Task: estimate the r²SCAN+rVV10 result for the band of the Ge-H stretch of GeH bonded to Ge and two Si (one mode per cell) at the reacting site after the step GeH4(g) → GeH3* + H* (at two bonded surface atoms (bare Ge and bare Ge)) on otherwise H-covered Si(110) (1.3 nm² cell) (remark: the product may have lower forms).
Answer: mean internuclear distance r of the bonds taking part in the stretch 1.542 Å and axial component of the bond's Cartesian interatomic force constant 14.8 eV/Å²

Task: estimate the r²SCAN result for a free-standing (100) slab, 0.72 nm thick, of cubic Nb3Al [Pm-3n] (slab of 5 atomic layers ending in aluminum/niobium planes on both sides) (remark: magnetic here, unlike the bulk, perhaps spuriously; functionals differ widely on its moments).
Answer: N(EF) 0.872 states/(eV atom)